crystal	system	functional	remark	core-level Ag 3d5/2 binding energy (from the Fermi level, calibrated to one measured line) [eV]	core-level Ag 3d5/2 binding-energy shift (relative to the substrate's own line) [eV]
clean Ag(111)	surface Ag atom (bonded to 9 Ag, and to Zn of the adsorbate; level with the adsorbate-free surface's top heavy atom; one of 3 alike) beside the adsorbed product of the step ZnEt2 → ZnEt* + Et*, at a coverage of 0.87/nm²	RPBE ΔSCF on r²SCAN+rVV10 geometries	its lab check passed, but had no case like this; the product may have lower forms	368.31	0.00